According to r2SCAN meta-GGA, interstitial K in ZrO2 (Pca21) (remark: for that concentration alone, with the framework broken) has a binding energy E_b of one inserted K atom of -4.32 eV.